DFT results

Crystal; Space group; Case; Functional; Remark; Result
β-lithium orthovanadate; -; hydrogen interstitial; r2SCAN, against HSE06's band edges; -; "defect's donor level, below the conduction-band bottom 1.65 eV; defect's acceptor level, above the valence-band top 5.06 eV; defect's deepest level, from the nearer band edge 1.65 eV; formation energy of interstitial H⁺ at the valence-band top, from H2 gas -2.02 eV"
Al2La4O9; P21/c, #14; potassium interstitial; r2SCAN, against HSE06's band edges; -; "defect's donor level, below the conduction-band bottom 0.88 eV; defect's deepest level, from the nearer band edge 0.88 eV"
Al2HgLi2S5; C2, #5; phosphorus substitutional on sulfur; r2SCAN, against HSE06's band edges; -; "defect's donor level, below the conduction-band bottom 2.31 eV; defect's acceptor level, above the valence-band top 1.18 eV; defect's deepest level, from the nearer band edge 1.18 eV; peak energy of the acceptor's emission 1.72 eV; defect's classical barrier to capture 1.65 eV"
TiGe2O6; P321; interstitial F; r2SCAN, against HSE06's band edges; -; "defect's donor level, below the conduction-band bottom 1.61 eV; defect's acceptor level, above the valence-band top 2.56 eV; defect's deepest level, from the nearer band edge 1.61 eV"
CTAS (CTAS); -; hydrogen interstitial; r2SCAN, against HSE06's band edges; -; "defect's donor level, below the conduction-band bottom 2.09 eV; defect's deepest level, from the nearer band edge 2.09 eV; defect's acceptor level, above the valence-band top 4.30 eV; formation energy of interstitial H⁺ at the valence-band top, from H2 gas -2.47 eV"
B-tantalum pentoxide; -; fluorine interstitial; r2SCAN, against HSE06's band edges; -; "defect's donor level, below the conduction-band bottom 2.81 eV; defect's deepest level, from the nearer band edge 1.88 eV; defect's acceptor level, above the valence-band top 1.88 eV"
BeZnCuSi4BN8; Pmn21, #31; iron substitutional on boron; r2SCAN, against HSE06's band edges; -; "defect's donor level, below the conduction-band bottom 3.97 eV; defect's acceptor level, above the valence-band top 2.31 eV; defect's deepest level, from the nearer band edge 2.22 eV"
AlGa6Zn3Ge3N13; P63, #173; carbon substitutional on nitrogen; r2SCAN, against HSE06's band edges; -; "defect's donor level, below the conduction-band bottom 2.81 eV; dopant acceptor level above the valence-band top 1.01 eV; defect's deepest level, from the nearer band edge 1.01 eV"
Be4HgTe5; I-4, #82; hydrogen interstitial; r2SCAN+rVV10, against HSE06's band edges; -; "defect's donor level, below the conduction-band bottom 1.70 eV; defect's acceptor level, above the valence-band top 0.84 eV; defect's deepest level, from the nearer band edge 0.84 eV; formation energy of interstitial H⁺ at the valence-band top 1.26 eV"
Al2YLuO6; Pmc21, #26; copper interstitial; r2SCAN, against HSE06's band edges; -; "defect's donor level, below the conduction-band bottom 1.74 eV; defect's acceptor level, above the valence-band top 6.16 eV; defect's deepest level, from the nearer band edge 2.01 eV"
RbZn2GaS4; C2/c; As on S's site; r2SCAN, against HSE06's band edges; -; "defect's donor level, below the conduction-band bottom 2.84 eV; defect's acceptor level, above the valence-band top 1.76 eV; defect's deepest level, from the nearer band edge 1.75 eV; peak of the defect's emission 1.34 eV; defect's classical barrier to capture 1.06 eV"
Cs2SiI6; Fm-3m, #225; hydrogen interstitial; r2SCAN, against HSE06's band edges; -; "defect's donor level, below the conduction-band bottom 0.33 eV; defect's deepest level, from the nearer band edge 0.33 eV; formation energy of interstitial H⁺ at the valence-band top 0.32 eV"
Tb2CaS4; I-42d, #122; hydrogen interstitial; r2SCAN, against HSE06's band edges; 4f levels left out; "defect's donor level, below the conduction-band bottom 0.95 eV; defect's deepest level, from the nearer band edge 0.95 eV; defect's acceptor level, above the valence-band top 2.11 eV"
inverse spinel MgGa2O4; Imma; interstitial H; r2SCAN, against HSE06's band edges; -; "defect's donor level, below the conduction-band bottom 0.41 eV; defect's acceptor level, above the valence-band top 4.14 eV; defect's deepest level, from the nearer band edge 0.41 eV; formation energy of interstitial H⁺ at the valence-band top, from H2 gas -1.65 eV"
Ba2Ca2SnTe5; C2; interstitial H; r2SCAN, against HSE06's band edges; -; "defect's donor level, below the conduction-band bottom 1.35 eV; defect's acceptor level, above the valence-band top 0.84 eV; defect's deepest level, from the nearer band edge 0.84 eV; formation energy of interstitial H⁺ at the valence-band top 0.82 eV"
magnesium metagermanate ilmenite; -; silicon substitutional on germanium; r2SCAN, against HSE06's band edges; -; "defect's donor level, below the conduction-band bottom 4.83 eV; defect's deepest level, from the nearer band edge 1.11 eV"
willemite (zinc silicate); -; cobalt substitutional on zinc; r2SCAN, against HSE06's band edges; -; "defect's donor level, below the conduction-band bottom 3.04 eV; depth of Co's deepest level 1.79 eV"
K2ZnTe2; Ibam; Cu on Zn's site; r2SCAN, against HSE06's band edges; -; "defect's donor level, below the conduction-band bottom 2.66 eV; dopant acceptor level above the valence-band top 1.02 eV; defect's deepest level, from the nearer band edge 1.02 eV"
Zn2CdO3; Cc, #9; lithium substitutional on zinc; r2SCAN, against HSE06's band edges; -; "defect's donor level, below the conduction-band bottom 1.59 eV; defect's deepest level, from the nearer band edge 0.26 eV; dopant acceptor level above the valence-band top 0.26 eV"
barium aluminate; P6322, #182; nitrogen substitutional on oxygen; r2SCAN, against HSE06's band edges; -; "defect's donor level, below the conduction-band bottom 4.14 eV; depth of N's deepest level 2.80 eV; defect's acceptor level, above the valence-band top 2.81 eV"
Ca4Ba3H12BrCl; P-6, #174; sodium substitutional on calcium; r2SCAN, against HSE06's band edges; -; "defect's donor level, below the conduction-band bottom 1.95 eV; defect's acceptor level, above the valence-band top 2.15 eV; defect's deepest level, from the nearer band edge 1.95 eV"
Rb2MgCl4; I4/mmm; interstitial H; r2SCAN, against HSE06's band edges; -; "defect's donor level, below the conduction-band bottom 2.37 eV; defect's acceptor level, above the valence-band top 3.87 eV; defect's deepest level, from the nearer band edge 2.37 eV"
Mg15PbTe16; I-43m, #217; hydrogen interstitial; r2SCAN, against HSE06's band edges; -; "defect's donor level, below the conduction-band bottom 1.65 eV; defect's acceptor level, above the valence-band top 0.76 eV; defect's deepest level, from the nearer band edge 0.76 eV; formation energy of interstitial H⁺ at the valence-band top 1.07 eV"
HfBa2O4; I4/mmm, #139; hydrogen interstitial; r2SCAN, against HSE06's band edges; -; "defect's donor level, below the conduction-band bottom 1.62 eV; defect's acceptor level, above the valence-band top 3.24 eV; defect's deepest level, from the nearer band edge 1.62 eV; formation energy of interstitial H⁺ at the valence-band top, from H2 gas -1.61 eV"
DyTlS2; R-3m, #166; hydrogen interstitial; r2SCAN+rVV10, against HSE06's band edges; 4f levels left out; "defect's donor level, below the conduction-band bottom 1.21 eV; defect's acceptor level, above the valence-band top 0.83 eV; defect's deepest level, from the nearer band edge 0.83 eV"
corundum-type gallium oxide; -; hydrogen interstitial; a hydrogen-like model (on r2SCAN's band mass); a hydrogen-like estimate; "defect's donor level, below the conduction-band bottom 0.02 eV; defect's deepest level, from the nearer band edge 0.02 eV"
ZrCa6O8; Fm-3m, #225; copper interstitial; r2SCAN, against HSE06's band edges; -; "defect's donor level, below the conduction-band bottom 1.03 eV; defect's deepest level, from the nearer band edge 1.38 eV; defect's acceptor level, above the valence-band top 4.79 eV"
Sc2LuSbO7; Cmcm, #63; chlorine interstitial; r2SCAN, against HSE06's band edges; -; "defect's donor level, below the conduction-band bottom 3.51 eV; defect's acceptor level, above the valence-band top 1.76 eV; defect's deepest level, from the nearer band edge 1.76 eV"
Hg3Ge23; Pm-3n, #223; hydrogen interstitial; r2SCAN+rVV10, against HSE06's band edges; -; "defect's donor level, below the conduction-band bottom 0.19 eV; defect's acceptor level, above the valence-band top 1.11 eV; defect's deepest level, from the nearer band edge 0.19 eV; formation energy of interstitial H⁺ at the valence-band top 1.01 eV"
ScMgYO4; Pnma, #62; argon interstitial; r2SCAN, against HSE06's band edges; -; "defect's donor level, below the conduction-band bottom 2.95 eV; defect's deepest level, from the nearer band edge 1.85 eV"
Be3ZnTe4; P-43m, #215; hydrogen interstitial; r2SCAN, against HSE06's band edges; -; "defect's donor level, below the conduction-band bottom 1.91 eV; defect's acceptor level, above the valence-band top 0.80 eV; defect's deepest level, from the nearer band edge 0.80 eV; formation energy of interstitial H⁺ at the valence-band top 1.43 eV"
CuLi3S2; Ibam, #72; nickel substitutional on copper; r2SCAN, against HSE06's band edges; -; "defect's donor level, below the conduction-band bottom 2.22 eV; defect's deepest level, from the nearer band edge 0.92 eV; defect's acceptor level, above the valence-band top 2.17 eV; defect's classical barrier to capture 1.74 eV; peak energy of the acceptor's emission 1.74 eV"